At the r2SCAN with HSE06 band edges level, the Al_Zr defect in Zr₃TiO₈ in I-42m (4d site at (0, 0.5, 0.25)) (remark: further charges may be stable) shows a no. of unpaired electrons for defect charge +2 of 1 and a no. of unpaired electrons for defect charge -1 of 0.00.